SiMe2Cl2 adsorbed on hydroxylated monoclinic HfO2(-111), with 2.3 terminal OH and 2.3 bridging OH per nm², coverage 0.76 per nm², reacted: split into SiC2H6Cl (on Hf and O) and Cl (on Hf), 1 Si-Cl bond opened by RPBE-D3//r²SCAN+rVV10 (remark: not checked against measurements; other products may be lower) => adsorption energy of the reacted state relative to the gas-phase molecule (negative if exothermic) -1.77 eV
SiCl₂N(CH₃)₂(a) → N(CH₃)₂(a) + SiCl₂(a) at the Si-terminated CoSi₂(111) surface by rev-vdW-DF2 => length of the breaking N-Si bond in the transition state 2.90 angstrom, abs(ν_imag) at the TS, rigid slab 91 cm-1, net QTAIM charge on the adsorbate in the transition state -0.62 e, zero-point energy contribution to the forward activation barrier -0.05 eV
DB_N (back bonds to two Ga and one Al) near the interface of Al₂O₃ with (0001)-oriented Al₀.₂₅Ga₀.₇₅N, 1.1 Å into the Al0.25Ga0.75N from interface 2, the N face, (000-1), of Al0.25Ga0.75N against Al2O3, total charge 0, reaction: N• + H2 → N-H + H by r²SCAN+rVV10 (remark: one path at one site in one model; the start was held apart, and is no minimum; not checked against measurements) => ΔE_rxn -0.54 eV
initially bare Al(110), after adsorbing 1.1 S per nm², reaction S(g) → S(surface), 0.90 nm² cell by r²SCAN+rVV10 (remark: this method missed its lab check) => mean ΔE_rxn from zero up to this coverage -5.06 eV
reaction Mo((CH3)3CN)2(N(CH3)2)2* → Mo(CH3C(CH2)(CH3)N)((CH3)3CN)(N(CH3)2)2* + H* on Si-terminated hexagonal MoSi2(10-11) by RPBE//rev-vdW-DF2 (remark: a lower path, on which other bonds change too, may exist) => transition-state level on the energy profile, with the gas-phase reactant as zero 3.05 eV
adsorbed CH₃CH on Al/Ni-terminated NiAl(110) by RPBE//rev-vdW-DF2 (remark: the same calculation in rev-vdW-DF2 missed its lab check) => formation energy relative to CH₄(g) and H₂(g) 2.89 eV
beta-silicon nitride [P6₃/m], oxygen-carbon pair (O_N–C_Si), charge +1, Cs symmetry, local vibrational mode: the highest of 3, mainly a stretch of N-C by DFT-r2SCAN => change in harmonic wavenumber when the defect's carbon-12 atom is replaced by carbon-13 -30.8 cm-1, harmonic ¹⁴N → ¹⁵N isotope shift for an N atom 1.38 Å from the defect C atom -9.5 cm-1
H₂O₂-mediated Ti–O bond scission in the TiO₂ model cluster Ti(OH)₂F-OTi(OH)₃ in water without cleavage of the etchant's O–O bond, 3 additional explicit water molecules, 1 M etchant, pathway in which the metal first binds the incoming group by LC-ωPBE-D3(BJ)/SMD//B3LYP-D4 (remark: this method missed its lab check; the change with temperature is unreliable; the metal has fewer neighbors than in many solids, so may react far more easily than its film; the metal may hold too few waters; ωB97M-V's barriers on metals are below measured ones; forms with a further bridge, which can be much lower, were left out) => base-10 logarithm of the per-bond Eyring rate in s⁻¹ at 80 °C and an etchant concentration of 1 mol L⁻¹ 6.6
LiLaGe₂ [Pnma], r²SCAN geometry, b < a < c setting by r²SCAN+SOC => mean Fermi velocity vF 3.93 ×10⁵ m/s
α-antimony(III) telluride, substitutional molybdenum impurity at the antimony site (Mo_Sb) by DFT-HSE06 (remark: this method missed its lab check) => only stable charge state q 0.00 e
clean Ir(111), surface Ir atom (bonded to 9 Ir, and to N of the adsorbate; 0.1 Å above the adsorbate-free surface's top heavy atom; one of 3 alike) beside intact adsorbed NH, surface coverage 0.98 nm⁻² by RPBE ΔSCF on r²SCAN+rVV10 geometries => binding energy Eb of the iridium 4f7/2 level with respect to the Fermi energy after calibration to one experimental line 60.60 eV, Ir 4f7/2 BE shift from the substrate signal -0.21 eV
oxygen vacancy (V_O) close to the interface between amorphous Al₂O₃ and amorphous In₃GaZn₂O₈, a-Al₂O₃ side of interface 1, d = 0.4 Å by DFT-HSE06 (remark: one site in one model; one charge is only metastable; a lower structure may be missing; this method missed its lab check) => (+2/+1) charge transition level above the VBM of amorphous In₃GaZn₂O₈ 5.04 eV, (+2/0) charge transition level above the VBM of amorphous In₃GaZn₂O₈ 3.93 eV
wurtzite Al₀.₆₇Sc₀.₃₃N(0001) thin-film capacitor with its top and bottom Al(111) electrodes shorted together, 8 cation planes thick, ordered alloy with zigzag chains of the rarer cation, fcc Al strained to fit the film, abrupt single-domain model, with 2/3 N added for each outermost cation at its top interface, polarized toward the top interface by r²SCAN+rVV10 (remark: not checked against measurements) => avg. out-of-plane polar cation–anion offset (bulk) 0.50 angstrom
diamond cubic Si [Fd-3m], B on Si's site next to a vacancy of Si, charge -1, spin 1, about C3v symmetry, nucleus: Si with 4 Si at 2.36 to 2.37 Å, 3.99 Å from the atom with the most spin, mean of 6 alike by PBEsol on HSE06 geometries (remark: the isotropic part lacks core polarization) => isotropic hyperfine constant a(²⁹Si) -11.3 MHz, anisotropic part b of the silicon-29 hyperfine interaction (where A∥ = a + 2b) -1.79 MHz
monoclinic ZrO2 [P21/c], Nb on Zr's site next to interstitial H, charge -1, C1 symmetry by DFT-r2SCAN => H–Nb bond length at the defect 1.778 angstrom, total spin magnetic moment 1 μB
atomic H adsorbed on α-cristobalite SiO2(101) with 4.9 Cl per nm², coverage of 0.61 nm⁻² by r²SCAN+rVV10 (remark: not checked against measurements) => adsorption energy, negative when adsorption is favourable -0.07 eV, ΔE_ads relative to ½ H₂(g) 2.27 eV